r2SCAN meta-GGA predicts that monoclinic Y2Co15Cu2 (C2) has a volume of 13 Å³ per atom. r2SCAN+rVV10 gives tetragonal Li2CuGaP2 (I-42d) a magnetic moment of 0.0 μB per atom. r2SCAN meta-GGA gives BaCaSn (P4/nmm) a density of 4.20 g/cm³, an energy above competing phases of 11 meV/atom and a cohesive energy of 3.28 eV/atom. r2SCAN meta-GGA predicts that rhombohedral TlTaF6 (R-3m) has a density of 6.12 g/cm³, an energy above competing phases of 6 meV/atom and a cohesive energy of 5.12 eV/atom. HSE06 hybrid DFT gives cubic Ba2ZnWO6 (Fm-3m) a theoretical least direct gap of 4.56 eV. r2SCAN, at 300 K with vibrations gives Li2NdIn (Fm-3m) a volume at 300 K with vibrations by r2SCAN of 21.81 Å³ per atom. r2SCAN+U predicts that hexagonal BaSrMn2O6 (P6_3/mmc) has a formation energy of -2.5 eV per atom. r2SCAN meta-GGA gives monoclinic ordered Na0.5Li0.5N3 (C2/m) a formation energy of -0.1 eV per atom. rVV10 predicts that BeTe2 (P-421m) has an exfoliation energy of 23.6 meV/Å². HSE06 hybrid DFT predicts that tetragonal NaAcS2 (I4_1/amd) has a theoretical least direct gap of 3.75 eV, a theoretical band gap with spin-orbit coupling of 3.59 eV, a density of 4.68 g/cm³ and an energy above competing phases of -35 meV/atom. HSE06 hybrid DFT predicts that rhombohedral Cs3Pb3Bi (R3c) has a theoretical band gap of 1.4 eV. PBEsol+DMFT at 600 K, paramagnetic predicts that hexagonal BaRhO3 (P6_3/mmc) (double counting: following, kelvin: 600) has a paramagnet's gap by DMFT of 0.0 eV, a mass enhancement by DMFT of 1.2, an electronic heat capacity coefficient γ by DMFT, per formula unit of 9.7 mJ/(mol K²), a paramagnet's largest lasting local moment along one axis by DMFT of 0.2 μB and a largest instantaneous local moment along one axis by DMFT of 1.36 μB.